atomic nitrogen (one atom) on a pristine freestanding monolayer h-BN nanosheet, at the penetration transition state by RPBE-D3(0) on r2SCAN+rVV10 geometries (remark: bonds of the sheet break open; changing places with one of the sheet's atoms may be far easier; changing places with one of the sheet's atoms is probably far easier) => total m_spin 1 μB
gas-phase dissociative ionization e⁻ + ScCl3(SMe2) → ScCl2(SMe2)⁺ + Cl + 2 e⁻ by B2GP-PLYP-D3(BJ)//ωB97X-D3(BJ) (remark: not checked against measurements) => 0 K thermochemical threshold energy 11.37 eV
the reaction HCOOH* → HCO* + OH* on Ru(10-15) precovered with 0.6 cymene per nm², 1.69 nm² cell, cymene: p-cymene by optB88-vdW//rev-vdW-DF2 (remark: the same calculation in rev-vdW-DF2 missed its lab check on clean surfaces' barriers; the search may have missed a lower arrangement of the layer; the clean surface's value is doubtful; the clean surface's cell may differ in width) => change in transition-state energy from the clean surface, with both energies relative to the gas -0.07 eV
CaGe2Rh2 (I4/mmm, #139), (001)-oriented single crystal, current in the (001) plane at 90° to [100], completely diffuse boundary scattering at the surfaces by r2SCAN + a Boltzmann size-effect model (remark: not checked against measurements; its bulk resistivity comes from a calculation that missed its lab check) => film resistivity ρ at t = 5 nm, T = 295 K 41.9 μΩ-cm, film resistivity ρ at t = 10 nm, T = 295 K 30.2 μΩ-cm, film resistivity ρ at t = 20 nm, T = 295 K 23.5 μΩ-cm
O_i defect in amorphous In-Zn oxide, cation ratio In:Zn = 2:1, at a site where it rests at charge 0 as a peroxide ion, with O bonded to Zn at 2.03 Å, In at 2.18 Å, Zn at 2.44 Å, and O bonded to Zn at 2.09 Å, In at 2.28 Å, In at 2.56 Å, Fermi level at the conduction band minimum, against ½O2 by DD-PBE0 (remark: a learned potential made the glass; not checked against measurements, and a related check on crystals missed; one site in one model) => formation energy of the defect in the 0 charge state 0.66 eV, formation energy of the defect in the -2 charge state -0.60 eV
α-cristobalite SiO2(101) with a surface fluorine density of 4.9 nm⁻², etch step (*O)SiF3 + HF(g) + HF(g) → *OH + HF(g) + SiF4(g) (HF breaking the last Si-O back bond, with a second HF as the proton's relay; once the site has reacted with 2 HF), computational cell spanning 1.63 nm² in the surface plane by r2SCAN+rVV10 (remark: this method missed its lab check on barriers; a lower adsorbed state, with the proton already passed, may exist) => Ea (from the adsorbed state) 1.27 eV
amorphous In-Ga-Zn-O (In:Ga:Zn = 10:1:1), In atom (bonded to 6 O; to 7 O without the defect; 2.60 Å from the defect) at an O vacancy (charge 0; the missing O was bonded to 4 In; nearest metals In at 1.7 Å, In at 2.3 Å, In at 2.6 Å, In at 2.7 Å and Ga at 3.4 Å) by HSE06 on r2SCAN geometries (remark: such values missed their lab check, which had only other elements; a learned potential made the glass; it may ionize in a larger cell) => C_Q (e²qQ/h) of ¹¹⁵In -154 MHz
gas-phase dissociation CH3CO → CMe + O, parent molecule: acetyl radical by B2GP-PLYP-D3(BJ)//ωB97X-D3(BJ) (remark: not checked against measurements) => bond cleavage energy at 0 K 7.80 eV